| Crystal | Case | Method | Remark | IR band strength gained per cell, quoted for a single line with the same peak height [km/mol] |
|---|---|---|---|---|
| otherwise hydrogen-covered silicon (111) face | gain peak (mostly the Si-H stretch of SiH bonded to three Si) in the infrared difference spectrum (after less before, reacting groups only, field normal to the surface, 20 cm-1 line width) of the step BH3(g) → BH2* + H* (at two neighbouring top atoms (bare Si and bare Si)), A_cell = 1.2 nm² | r2SCAN+rVV10 | not checked against measurements; the product may have lower forms | 11 |